Computed values

- 4H-SiC (P63mc) with B on 2.78% of the Si sites (1.3×10²¹ cm⁻³), periodic array of neutral dopants, site beside 4 C (hexagonal), at the undoped r2SCAN lattice, site symmetry 3m, no spin-orbit coupling: TASK on r2SCAN geometries (remark: not checked against measurements) computed EC − EV of the undoped host 2.955 eV
- clean (100) surface of gold, removal of one surface atom as Au(g), 1.34 nm² supercell: rev-vdW-DF2//r2SCAN+rVV10 (remark: not checked against measurements; an upper bound) lowest-energy removal cost among the sites examined, any ligands taken off the surface 3.81 eV
- NiTaP2 [Pnma], r²SCAN meta-GGA geometry, axes labelled c, a, b from longest to shortest: r2SCAN+SOC specific Sharvin conductance, (111) plane 0.294 ×10¹⁵ S/m²
- zinc-blende InAs [F-43m], P on As's site, neutral, 1e20 defects/cm³: r2SCAN + T-matrix and Boltzmann transport (remark: this method missed its lab check; the host's gap nearly or wholly closes in this functional) phonon thermal conductivity at 200 K 34.9 W m-1 K-1, phonon thermal conductivity at 400 K 15.6 W m-1 K-1, phonon thermal conductivity at 600 K 9.46 W m-1 K-1
- a-InGaZnO4 at a low density of 5.53 g/cm³, Ga atom (bonded to 4 O; 3.43 Å from the defect) at an O vacancy holding one H (charge +1; as H on metal; the missing O was bonded to 4 In; nearest metals In at 2.2 Å, In at 2.3 Å, In at 2.5 Å, In at 2.5 Å and Ga at 3.5 Å): r2SCAN (remark: such values missed their lab check; a learned potential made the glass; the sign means little, as η is near 1) NQCC C_Q for Ga-71 12.3 MHz, quadrupolar asymmetry parameter ηQ 0.90
- Si(111):H, one H on each top Si atom, after substituting Cl for 0.9 H per nm², 1.15 nm² supercell: r2SCAN+rVV10 (remark: this method missed its lab check on level shifts) ΔE_vac vs. the unmodified surface (referenced to the potential deep in the slab) 0.21 eV
- m-hafnium oxide, Se substitutional on O, O site in a shell of 3 Hf, mean radius 2.08 Å, charge states +4 and +3 with net moments of 0 μB and 1 μB respectively, the +4 state being metastable: DD-r2SCAN (remark: it has rearranged away from the named sites; one charge is never the lowest (negative U); such values missed their lab check) vertical emission energy for radiative electron capture at charge state +4 2.44 eV, optical ionization energy (vertical) for electron detrapping from charge +3 6.36 eV
- amorphous Si3N4 with 4.3 NH2 and 4.3 NH per nm², MoO2Cl2 adsorbed on a full inhibitor layer of dichlorodimethylsilane (bound by SiMe2Cl2 + H* → SiC2H6Cl* + HCl; 2.6 per nm²), 1.16 nm² cell, gas at 10 Pa: transition-state theory on optB88-vdW//r2SCAN+rVV10 (remark: not checked against measurements; one patch of a glass that a learned potential made; the slab has a lower form; with estimated vibrations) log10 θ_mol,eq (fractional, non-reactive) at 400 °C -9.0
- BAs [F-43m], in tension along [111], other stresses relaxed: r2SCAN transverse strain perpendicular to the loading direction and to [1-10] at 1% tensile strain -0.1 %, transverse strain perpendicular to the loading direction and to [1-10] at 2.5% tensile strain -0.2 %, transverse strain perpendicular to the loading direction and to [1-10] at 5% tensile strain -0.4 %, transverse strain perpendicular to the loading direction and to [1-10] at 7.5% tensile strain -0.5 %, transverse strain perpendicular to the loading direction and to [1-10] at 10% tensile strain -0.6 %, transverse strain perpendicular to the loading direction and to [1-10] at 12.5% tensile strain -0.6 %
- wurtzite GaN [P63mc], interstitial Rh, in its lowest form at each charge: HSE06 (remark: not checked against measurements) ε(0/-) − Ev 2.57 eV, pressure coefficient of ε(0/-1) − EV 10 meV/GPa, d(EC − ET)/dp, 0/-1 level 28 meV/GPa
- clean copper (111) surface, reaction MeSO3H → O3SMe* + H* (by O-H scission; MeSO3H = methanesulfonic acid), 0.88 nm² periodic slab, gas held at 10 Pa: transition-state theory on r2SCAN+rVV10 (remark: this method missed its lab check on sticking probabilities) activation energy of the reaction from the adsorbed state, from the local Arrhenius slope at 250 °C 0.19 eV, log10 of the frequency factor for reaction of the adsorbed molecule in s⁻¹ at 250 °C 12.7, log k (base 10, k in s⁻¹) for the surface reaction from the adsorbed state at 250 °C 10.8, log10 of the reverse rate constant in s⁻¹ at 250 °C 1.4, log10 of the reaction probability per surface collision at 250 °C -0.1
- aqueous conversion of [Mg(H3SiO4)(H2O)5]⁺ (octahedral, singlet, ligand bound by 1 O, protonated at O ×3) to [Mg(H3SiO4)(H2O)4]⁺ (octahedral, singlet, ligand bound by 1 O and 1 OH, protonated at O ×2 and coordinated O), balanced by liquid water; ligand, in any protonation state: silicate: ωB97M-V/SMD//B3LYP-D4 with no outer waters (remark: not checked against measurements) standard-state Gibbs free energy change (25 °C) 14.3 kJ mol⁻¹
- AlN in the amorphous state, one Kr atom: r2SCAN+rVV10 (remark: not checked against measurements; a learned potential made the glass; in some cells a lower path may be missing, or the gas only turns or shifts at the saddle) median activation energy of permeability for 5 model cells (peak of the lowest-barrier path across the glass, gas-phase reference) 9.03 eV, permeation barrier height ΔE‡ + ΔZPE (highest point of the easiest path through the glass minus the free gas, median of 5 cells) 9.06 eV, median migration energy Em of 5 model cells (deepest site to the peak of the lowest-barrier path across the glass) 5.59 eV, diffusion barrier height ΔE‡ + ΔZPE (highest point of the easiest path through the glass minus the lowest site, median of 5 cells) 5.59 eV
- chlorine at the coincidence-lattice interface between the (110) face of Mo and the (0001) face of Ru, 1.05 nm² of interface per solute atom, supercell with 15:16 surface cells, rotation angle 24.7°, in-plane strains in Ru of 3% and 0.9%: r2SCAN (remark: not checked against measurements; an idealized interface, with no sites tried inside the Ru) segregation energy at the most stable site, relative to a substitutional site in bulk Mo (negative = favorable segregation) -1.38 eV
- reaction acac* → CH3C(CH)O* + CH3CO* on Al/Rh-terminated RhAl(110), acac: acetylacetonate: optB88-vdW//rev-vdW-DF2 (remark: the same calculation in rev-vdW-DF2 missed its lab check) activation energy from the adsorbed reactant 0.62 eV
- BiPh3 adsorbed on α-cristobalite SiO2(101) with 4.9 single silanols per nm², coverage 0.61 per nm², intact: r2SCAN+rVV10 net charge of the adsorbed species by Bader partitioning 0.10 e, change in vacuum level on adsorption -0.36 eV
- amorphous InGaZnO_x (In/Ga/Zn molar ratio 1/3/2), O atom (bonded to 1 In and 2 Ga at 1.85 to 2.21 Å), quenched, defect-free, sample ID 2: LAK on r2SCAN geometries (remark: such values missed their lab check; a learned potential made the glass) nuclear quadrupole coupling constant C_Q of ¹⁷O 4.98 MHz
- Σ33 (441)[1-10] symmetric tilt grain boundary in CsCl-type IrAl: r2SCAN + Landauer transport (remark: this method missed its lab check on pure metals' clean boundaries; may not be converged) ASR (area-specific resistance) 7.98 fΩ m², mean electron reflection probability 71.2 %, Landauer conductance divided by cross-sectional area 0.08919 ×10¹⁵ S/m²
- c-boron nitride, F interstitial, 1E20 defects/cc, defect charge -1, free-carrier scattering off: r2SCAN + T-matrix and Boltzmann transport (remark: this method missed its lab check on dopants that give free carriers; the defect's scattering is probably a little low) decrease in the lattice contribution to the thermal conductivity at 300 K 58 %, additional thermal resistivity at 300 K 1.7 m K/kW
- Nb(110) with its terrace covered by 3.3 F per nm², etch step *NbF3 + *F → NbF4(g) (the Nb is an adatom, and takes F from the terrace), 1.23 nm² supercell: transition-state theory on rev-vdW-DF2//r2SCAN+rVV10 (remark: not checked against measurements; a higher saddle may lie on the way; the initial surface has a lower form; the products lie above the transition state) log10(k/s⁻¹) for barrier crossing at 25 °C 6.5, log10(k/s⁻¹) for barrier crossing at 250 °C 9.6, log10(k/s⁻¹) for barrier crossing at 600 °C 11.2
- wurtzite Al0.67Sc0.33N with hafnium substituted on 18.8% of cation sites and a compensating cation-vacancy concentration of 6.25% of cation sites, 0 GPa, Al20Sc16Hf9N48 quasirandom supercell, single configuration: r2SCAN (remark: the same calculation in r2SCAN+rVV10 missed its lab check) electromechanical coupling coefficient k_t² 40.2 %
- an extra Cu atom in amorphous Na2Si2O5, charge -1, Fermi level at mid-gap, mean over cells' lowest sites: r2SCAN+rVV10 on r2SCAN geometries (remark: not checked against measurements; a learned potential made the glass) solution energy with respect to elemental bulk Cu 3.53 eV, solution energy referenced to the isolated Cu atom -0.60 eV
- gas-phase dissociation Co(CO)2(NO)(CNMe) → Co(CO)2(CNMe) + NO, CNMe: methyl isocyanide: PBE0-D3(BJ)//ωB97X-D3(BJ) (remark: not checked against measurements) bond dissociation energy D_0 1.86 eV
- interstitial H near the interface of SiO2 on the polar faces of 4H-SiC, 1.2 Å into the amorphous SiO2 from interface 1, the Si face, (0001), of 4H-SiC against SiO2, bonded to 1 C at charge +2, bonded to 1 Si at charge -1: HSE06 (remark: one site in one model; includes a wider rearrangement of the stack; this method missed its lab check) spacing of the (q/q−1) and (q+1/q) charge transition levels, U_eff = ε(q/q−1) − ε(q+1/q), at q = +1 2.03 eV, spacing of the (q/q−1) and (q+1/q) charge transition levels, U_eff = ε(q/q−1) − ε(q+1/q), at q = 0 1.13 eV
- isolated neutral P–Sn atom pair, lowest state found, head-on (180° c.m. scattering), c.m. energies: scalar-relativistic CCSD(T) (remark: not checked against measurements) r_min at 1 eV 1.801 Å, r_min at 3 eV 1.720 Å, r_min at 10 eV 1.555 Å, r_min at 30 eV 1.328 Å, r_min at 100 eV 1.038 Å, r_min at 300 eV 0.800 Å
- Ru(0001) with 1.0 Cl per nm² on its terrace, etch step *RuO2 + *Cl → RuO2Cl(g) (the Ru is an adatom, and takes Cl from the terrace), 1.01 nm² cell: r2SCAN+rVV10 (remark: not checked against measurements; a structure isn't fully relaxed) ΔE_rxn (to adsorbed products) 0.95 eV
- the gas-phase dissociative electron attachment e⁻ + RuCp(SiH3)(CO)2 → RuCp(CO)2 + SiH3⁻: PBE0-D3(BJ)//ωB97X-D3(BJ) (remark: not checked against measurements) Eth (thermochemical, 0 K) 1.74 eV
- wurtzite GaN alloyed with Sc at 41.7% of cation sites, with Sc filling contiguous (0001) planes in turn, zero stress, Ga28Sc20N48 supercell, lowest-energy unconstrained polarization switching path found for 48 formula units: HSE06 on r2SCAN+rVV10 geometries computed band-gap energy (at the transition state) 3.30 eV
- 180° domain wall on (010) in polar orthorhombic (Pca21) Hf0.125Zr0.875O2, tetragonal pattern flipped at the wall, polar layers unshifted, local structure as in the Pbca phase, one random solid-solution snapshot, N = 168 sites: LDA on r2SCAN+rVV10 geometries (remark: not checked against measurements) domain wall energy -25 mJ/m², mean barrier for the wall to move one step, held flat (with oxygen crossing the cation plane) 224 mJ/m²
- amorphous Al2O3 with a surface OH density of 7.2 nm⁻², surface Al atom (bonded to 5 O, and to Br of the adsorbate; 2.0 Å below the adsorbate-free surface's top heavy atom) beside intact adsorbed HfBr4, surface coverage 0.90 nm⁻²: r2SCAN ΔSCF on r2SCAN+rVV10 geometries (remark: its lab check passed, but had no case like this; one small patch, and a learned potential made the glass; the surface is metastable, as it has a lower form; a bond of the surface opens) Al 2p3/2 BE shift from the substrate signal 0.52 eV, initial-state Al 2p3/2 chemical shift referenced to the substrate signal 0.67 eV, final-state contribution to the Al 2p3/2 core-level shift relative to the substrate peak -0.15 eV
- Al3AuLa [I4mm], relaxed using the r2SCAN functional: LAK + Boltzmann transport with a constant relaxation time (remark: the same calculation in r2SCAN missed its lab check on Hall coefficients for a constant mean free path) low-field ordinary Hall constant at 295 K for a field applied along the a direction (positive if hole-like) 1.42 ×10⁻¹⁰ m³/C, ordinary Hall coefficient R0 in the low-field limit (T = 295 K, H ∥ c, negative for electrons) 0.406 ×10⁻¹⁰ m³/C, direction-averaged initial slope dρ_H/dB of the ordinary Hall resistivity at 295 K (negative if electron-like) 1.08 ×10⁻¹⁰ m³/C
- the gas-phase protolysis MoOCl3 + HI → MoOCl2I + HCl: PBE0-D3(BJ)//ωB97X-D3(BJ) (remark: the same calculation in ωB97M-V missed its lab check on transition metals' reaction enthalpies) enthalpy of reaction at 298 K -13.3 kJ mol⁻¹